DFT results

Tl₂WCl₄Br₂ (space group C2/m), V(Br)⁰ center, 36-atom cell, from the pure elements; GGA-PBEsol; defect formation energy: 2.77 eV
TaSnS₃Se (space group P3m1), V(S)⁰ center (site 1 of 3), 24-atom cell, from the pure elements; r2SCAN+D3(BJ); defect formation energy: 3.13 eV
ordered PtSe₁.₈Te₀.₂ (space group P1), Pt(Se)⁰ center (site 7 of 9), 30-atom cell, from the pure elements; HSE (remark: doubtful: it includes the strain energy of another functional's geometry); defect formation energy: 1.02 eV
TbRuGa₃ (space group Pm-3m), V(Ru)⁰ center, 30-atom cell, from the pure elements; MACE-MPA-0 (machine-learned potential); defect formation energy: 1.91 eV
ordered In₀.₅Al₀.₅P (space group Pmm2), Oᵢ⁰ center, 24-atom cell, from the pure elements; GGA-PBEsol; defect formation energy: -2.10 eV
Ba₃SnO (space group Imma), V(O)⁰ center, 30-atom cell, from the pure elements; BLYP+D3 (remark: doubtful: it includes the strain energy of another functional's geometry); defect formation energy: 7.19 eV
Ba₂SrB₂O₆ (space group C2/m), Liᵢ⁰ center, 33-atom cell, from the pure elements; optB88-vdW (remark: doubtful: it includes the strain energy of another functional's geometry); defect formation energy: 1.51 eV
La₈Ir₃PdAu₄ (space group R-3m), V(La)⁰ center (next to 3 Au, 2 Ir and 1 Pd), 32-atom cell, from the pure elements; HSE (remark: doubtful: it includes the strain energy of another functional's geometry); defect formation energy: 2.58 eV
CrAlF₆ (space group R-3), Cuᵢ⁰ center, 32-atom cell, from the pure elements; r²SCAN (remark: doubtful); defect formation energy: 3.51 eV
Al4PAsSb2 (space group R3m), neutral Sb-on-Al antisite (next to 1 As and 3 P), 32-atom cell, from the pure elements; r²SCAN; defect formation energy: 2.34 eV
Pd14InSb (space group P4/mmm), neutral Sb-on-Pd antisite (site 2 of 5), 32-atom cell, from the pure elements; r²SCAN; defect formation energy: -1.48 eV
Sr4Au2N (space group I4/mmm), neutral Au-on-Sr antisite (14-fold site), 35-atom cell, from the pure elements; HSE (remark: doubtful: it includes the strain energy of another functional's geometry); defect formation energy: 0.82 eV
ordered Sn₀.₅Ge₀.₅Te (space group C2), V(Sn)⁰ center (site 3 of 3), 36-atom cell, from the pure elements; vdW-DF2 (remark: doubtful: it includes the strain energy of another functional's geometry); defect formation energy: 0.43 eV
Rh₃PtGa₂ (space group P2/m), V(Pt)⁰ center, 24-atom cell, from the pure elements; optB88-vdW (remark: doubtful: it includes the strain energy of another functional's geometry); defect formation energy: 1.30 eV
MnBiS₂Cl (space group Pnma), Bi(Mn)⁰ center, 40-atom cell, from the pure elements; r2SCAN+rVV10 (remark: not the ground state; doubtful: it includes the strain energy of another functional's geometry); defect formation energy: 2.89 eV
TiSbTe (space group C2/m), V(Sb)⁰ center, 30-atom cell, from the pure elements; PET-MAD-S 1.6 (machine-learned potential); defect formation energy: 0.88 eV
Ga₇P₄AsSb₂ (space group Cm), V(Ga)⁰ center (site 3 of 7), 28-atom cell, from the pure elements; HSE (remark: doubtful: it includes the strain energy of another functional's geometry); defect formation energy: 3.51 eV
CaPtZnAl₂ (space group I4mm), V(Pt)⁰ center, 25-atom cell, from the pure elements; MACE-MPA-0 (machine-learned potential); defect formation energy: 2.82 eV
LaIrCoSi₂ (space group I-4m2), V(Si)⁰ center, 25-atom cell, from the pure elements; SevenNet-0 (machine-learned potential); defect formation energy: 2.58 eV
TaNb14Mo (space group P4/mmm), neutral Mo-on-Nb antisite (site 4 of 5), 32-atom cell, from the pure elements; r2SCAN+SOC (remark: doubtful: it includes the strain energy of another functional's geometry); defect formation energy: -0.25 eV
Hf₃TaNb₃C₇ (space group Cm), V(C)⁰ center (site 5 of 7), 42-atom cell, from the pure elements; r2SCAN+D3(BJ)+SOC (remark: doubtful: it includes the strain energy of another functional's geometry); defect formation energy: 0.86 eV
WGeSi (space group I4mm), neutral O interstitial, 36-atom cell, from the pure elements; DFT-LDA (remark: doubtful: it includes the strain energy of another functional's geometry); defect formation energy: 0.40 eV
SrMg₃Ag₂ (space group P6/mmm), Hᵢ⁰ center, 36-atom cell, from the pure elements; r²SCAN; defect formation energy: -0.44 eV
La13Zn2 (space group P-1), neutral La vacancy (site 1 of 7), 30-atom cell, La-rich; r2SCAN+D4; defect formation energy: 1.35 eV